Computed values

Task: estimate the SevenNet-0 (machine-learned potential) result for a sheet of MnFeTe2 (-1% uniaxial strain in its plane, at right angles to a shortest lattice vector).
Answer: energy relative to the unstrained cell 0.446 meV/atom and uniaxial stress, positive in tension -0.395 N/m

Task: estimate the PET-OMAD-S (machine-learned potential) result for tetragonal LaSc₂S₄I (#123) (-2% strain applied along the [100] axis).
Answer: energy relative to the unstrained cell 1.445 meV/atom and uniaxial stress, positive in tension -0.700 GPa

Q: What does DFT-PBEsol give for wurtzite InAs (#186) ((11-20)-plane biaxial strain: -0.5%)?
A: The energy relative to the unstrained cell is 0.462 meV/atom and the mean in-plane stress, positive in tension is -0.492 GPa.

Task: estimate the CHGNet 0.3.0 (machine-learned potential) result for Ir2PdNiSi4 (Pm) (+3% shear strain between [100] and [010]).
Answer: energy relative to the unstrained cell -0.035 meV/atom and shear stress 0.216 GPa

Q: What does DFT (LDA) give for ScSb3Se4Te2 (R3m) (-0.5% biaxial strain in the (0001) plane)?
A: The energy relative to the unstrained cell is 0.408 meV/atom and the mean in-plane stress, positive in tension is -0.490 GPa.

Q: What does PET-OMAD-S (machine-learned potential) give for monoclinic ordered Zr₀.₄Ti₀.₆N (#12) ((001)-plane biaxial strain: +1.5%)?
A: The energy relative to the unstrained cell is 6.633 meV/atom and the mean in-plane stress, positive in tension is 6.750 GPa.

Q: What does DFT-PBEsol give for rhombohedral LiInTe₂ (#160) (+2% (0001) biaxial strain, out-of-plane dimension fixed)?
A: The energy relative to the unstrained cell is 4.952 meV/atom and the mean in-plane stress, positive in tension is 1.336 GPa.

Task: estimate the GFN1-xTB (tight binding) result for monoclinic Co₂PtNiSi₄ (#6) (+2.4% axial strain along [010] at fixed cross-section) (remark: doubtful: it relaxed to a cell whose proportions differ from the given one's by over 8%).
Answer: energy relative to the unstrained cell 4.307 meV/atom and uniaxial stress, positive in tension 3.734 GPa

Task: estimate the DFT-PBE result for tetragonal SrPbRu₂O₆ (#121) (+2.4% (100) biaxial strain, out-of-plane dimension fixed) (remark: doubtful).
Answer: energy relative to the unstrained cell 15.05 meV/atom

Q: What does PET-OMAD-S+D3(BJ) (machine-learned potential) give for cubic Bi₂O₃ (#227) ((111)-plane biaxial strain: -0.5%)?
A: The energy relative to the unstrained cell is 0.266 meV/atom and the mean in-plane stress, positive in tension is -0.521 GPa.

Task: estimate the MACE-MPA-0 (machine-learned potential) result for orthorhombic Pb₃Si₅ (#25) (+1% axial strain along [100] at fixed cross-section).
Answer: energy relative to the unstrained cell 0.576 meV/atom and uniaxial stress, positive in tension 0.665 GPa

Q: What does optB86b-vdW give for rhombohedral PtFe (#166) ((0001)-plane biaxial strain: -3%) (remark: not the ground state; doubtful: it includes the strain energy of another functional's geometry)?
A: The energy relative to the unstrained cell is 61.94 meV/atom.

Task: estimate the DFT-PBEsol result for beta-Mg₂P₂O₇ (#12) ((001)-plane biaxial strain: -0.8%).
Answer: energy relative to the unstrained cell 0.965 meV/atom and mean in-plane stress, positive in tension -1.520 GPa

Task: estimate the DFT-PBE result for monoclinic ordered Ge₀.₅Si₀.₅O₂ (#9) ((001)-plane biaxial strain: +0.8%).
Answer: energy relative to the unstrained cell 0.290 meV/atom and mean in-plane stress, positive in tension 0.571 GPa

Task: estimate the rigid-ion Morse (force field) result for cubic MgO (#225) (-0.75% strain applied along the [110] axis).
Answer: energy relative to the unstrained cell 0.435 meV/atom and uniaxial stress, positive in tension -1.958 GPa

Task: estimate the CHGNet 0.3.0+D3(BJ) (machine-learned potential) result for trigonal ordered W₀.₅Mo₀.₅S₂ (#164) ((0001)-plane biaxial strain: -1%).
Answer: energy relative to the unstrained cell 2.898 meV/atom and mean in-plane stress, positive in tension -2.432 GPa

Q: What does PET-MAD-S 1.6 (machine-learned potential) give for orthorhombic TiWSi₄ (#38) (-1% strain applied along the [100] axis)?
A: The energy relative to the unstrained cell is 0.697 meV/atom and the uniaxial stress, positive in tension is -1.606 GPa.

Task: estimate the DFT-PBE result for tetragonal ordered Hf₀.₅Zr₀.₅Si₀.₅Ge₀.₅O₄ (#82) (under +2.25% shear between [110] and [001]).
Answer: energy relative to the unstrained cell 1.133 meV/atom and shear stress 1.540 GPa

Q: What does Stillinger-Weber (force field) give for orthorhombic ordered Cd₀.₅Zn₀.₅Se₀.₅Te₀.₅ (#25) (-2.4% (100) biaxial strain, out-of-plane dimension fixed)?
A: The energy relative to the unstrained cell is 13.48 meV/atom and the mean in-plane stress, positive in tension is -3.389 GPa.

Task: estimate the SevenNet-0 (machine-learned potential) result for monoclinic ordered Sn₀.₅GeSi₁.₅N₄ (#6) (-3% axial strain along [100] at fixed cross-section).
Answer: energy relative to the unstrained cell 8.077 meV/atom and uniaxial stress, positive in tension -6.977 GPa

Task: estimate the PET-OMat-S (machine-learned potential) result for monoclinic ordered Ga₀.₅Al₁.₅BAs₃ (#8) ((001)-plane biaxial strain: -0.5%).
Answer: energy relative to the unstrained cell 0.465 meV/atom and mean in-plane stress, positive in tension -0.771 GPa

Task: estimate the PET-OMat-S (machine-learned potential) result for Na2FeO4 (Cmcm) (-2.4% biaxial strain in the (001) plane).
Answer: energy relative to the unstrained cell 3.668 meV/atom and mean in-plane stress, positive in tension -1.846 GPa

Task: estimate the DFT (r2SCAN) result for LaBiAl2O6 (R32) (-1% biaxial strain in the (0001) plane).
Answer: energy relative to the unstrained cell 3.173 meV/atom and mean in-plane stress, positive in tension -4.766 GPa

Task: estimate the PET-OMat-S (machine-learned potential) result for orthorhombic AgCuAu₂Sn₂ (#71) (+0.75% strain applied along the [001] axis).
Answer: energy relative to the unstrained cell 0.217 meV/atom and uniaxial stress, positive in tension 0.460 GPa